{"formula": "YCoCuGe2", "sg": "I-4m2", "xc": "r²SCAN+SOC", "orbital moment per Y atom (M ∥ c) [μB]": 0.003, "orbital contribution to the Y magnetic moment with spins oriented along the a axis [μB]": 0.008}
{"formula": "Mg3MnAu4", "sg": "P4/mmm", "xc": "r²SCAN+SOC", "orbital moment per Mn atom (M ∥ c) [μB]": -0.009, "orbital contribution to the Mn magnetic moment with spins oriented along the a axis [μB]": -0.019}
{"formula": "RhPd6Pt5", "sg": "Immm", "xc": "r²SCAN+SOC", "Rh orbital magnetic moment (spin quantization axis along b) [μB]": 0.059, "orbital contribution to the Rh magnetic moment with spins oriented along the a axis [μB]": 0.127}
{"formula": "Hf4VZn3", "sg": "P4/mmm", "xc": "r²SCAN+SOC", "orbital contribution to the V magnetic moment with spins oriented along the a axis [μB]": -0.107}
{"formula": "FePt3Al", "sg": "C2/c", "xc": "r²SCAN+SOC", "Fe orbital magnetic moment (spin quantization axis along b) [μB]": 0.061, "Al orbital magnetic moment (spin quantization axis along b) [μB]": -0.003, "Fe orbital magnetic moment (spin quantization axis along [1 0 0.79]) [μB]": 0.064, "Al orbital magnetic moment (spin quantization axis along [1 0 0.79]) [μB]": -0.003}
{"formula": "V2MnGe", "sg": "Ama2", "xc": "r²SCAN+SOC", "orbital contribution to the Mn magnetic moment with spins oriented along the a axis [μB]": 0.018, "orbital moment per Mn atom (M ∥ c) [μB]": 0.019}
{"formula": "Cu2FeAl", "sg": "P4/mmm", "xc": "r²SCAN+SOC", "orbital moment per Fe atom (M ∥ c) [μB]": 0.041, "orbital moment per Al atom (M ∥ c) [μB]": -0.005, "orbital contribution to the Fe magnetic moment with spins oriented along the a axis [μB]": 0.045, "orbital contribution to the Al magnetic moment with spins oriented along the a axis [μB]": -0.001}
{"formula": "Mn4Zn5", "sg": "I4/mmm", "xc": "r²SCAN+SOC", "orbital moment per Mn atom (M ∥ c) [μB]": 0.008, "orbital contribution to the Mn magnetic moment with spins oriented along the a axis [μB]": 0.008}
{"formula": "Ni2MnSe6", "sg": "C2/m", "xc": "r²SCAN+SOC", "orbital moment μ_L of Ni with magnetisation parallel to [301] [μB]": 0.005, "orbital moment μ_L of Mn with magnetisation parallel to [301] [μB]": 0.027, "Mn orbital magnetic moment (spin quantization axis along b) [μB]": 0.021}
{"formula": "V6Fe5Ru", "sg": "Immm", "xc": "r²SCAN+SOC", "orbital contribution to the Ru magnetic moment with spins oriented along the a axis [μB]": 0.024, "orbital moment per Ru atom (M ∥ c) [μB]": 0.020}
{"formula": "Mn2ZnGe", "sg": "P4/mmm", "xc": "r²SCAN+SOC", "orbital moment per Mn atom (M ∥ c) [μB]": 0.016, "orbital contribution to the Mn magnetic moment with spins oriented along the a axis [μB]": 0.011}
{"formula": "VCr2Rh9", "sg": "P4/mmm", "xc": "r²SCAN+SOC", "orbital moment per Cr atom (M ∥ c) [μB]": 0.006, "orbital contribution to the Cr magnetic moment with spins oriented along the a axis [μB]": 0.007}